With DFT (r2SCAN), we obtain for As3Cu2Ge2P in No. 5 a Cu–P nearest-neighbor distance of 2.24 Å, a Cu–As nearest-neighbor distance of 2.35 Å and a Ge–P nearest-neighbor distance of 2.35 Å.

Calculations on BaNi2Ge in R-3m with DFT (r2SCAN) yield a Ba 5d contribution to N(EF) in states per eV per Ba atom of 0.52, a Ni 3d contribution to N(EF) in states per eV per Ni atom of 0.74, a Ge 4s contribution to N(EF) in states per eV per Ge atom of 0.024 and a Ge 4p contribution to N(EF) in states per eV per Ge atom of 0.49.

With r²SCAN shifted to the HSE06 gap, we obtain for Er2O6U in No. 71 (remark: 4f levels left out) a photon energy hν at the 1 per micron onset of direct absorption of 3.78 eV, a calculated absorption edge offset above Eg of 0.75 eV, a photon energy hν at the 10 per micron onset of direct absorption of 4.03 eV, a direct absorption coefficient at 589 nm of 0.00 per μm and a limiting efficiency of a 0.5-micrometre-thick solar cell based on the direct absorption spectrum of 0.9 %.

With r²SCAN+rVV10, we obtain for Bi2Sr2Zn in No. 36 a mean Bader charge on strontium atoms of 1.38 e, a mean Bader charge on zinc atoms of 0.09 e and a mean Bader charge on bismuth atoms of -1.43 e.

Calculations on La5SnSi2 in I4/mcm with DFT (r2SCAN) yield a μ_Sn of -0.05 μ_B.

With DFT (r2SCAN), we obtain for Cl2Cu5O8Se2 in No. 14 an elastic constant C44 of 31.4 GPa, an elastic constant C55 of 35.7 GPa, an elastic constant C66 of 26.6 GPa, an elastic constant C15 of -4.8 GPa, an elastic constant C25 of 9.7 GPa and an elastic constant C35 of -8.5 GPa.

Calculations on La3N6PaSr2 in No. 12 with r²SCAN + SOC yield a VB spin splitting of 0.00 meV, a linear spin-splitting coefficient for holes of 0.00 eV Å, a conduction-band spin splitting of 0.00 meV and a conduction-band spin-splitting coefficient α of 0.00 eV Å.

Calculations on GeSrZn in No. 187 with DFT (r2SCAN) yield a volume-normalised absorption cross-section of a small spherical particle in water over 400–700 nm of 14 μm²/μm³ and a volume-normalised absorption cross-section of a small spherical particle in water over 700–1350 nm of 3.3 μm²/μm³.